Computed values

We ran DFT-PBEsol on KBiNb2O6 in P4mm (remark: without LO-TO splitting) and found that its highest Γ-point phonon frequency is 647 cm⁻¹.
We ran DFT (r2SCAN) on CaZn3Al in I4mm (pressure: 2 GPa) and found that its mean atomic volume is 18 Å^3/atom.
When Li2MgSnSe4 in I-4 is calculated with DFT (r2SCAN) (remark: without LO-TO splitting), the highest Γ-point phonon frequency is 340 cm⁻¹.
We ran DFT-PBEsol on Sr2Ag2SeTeF2 in P4mm and found that its minimum optical phonon frequency ω_min at the Γ point (imaginary modes negative) is 52.37 cm⁻¹.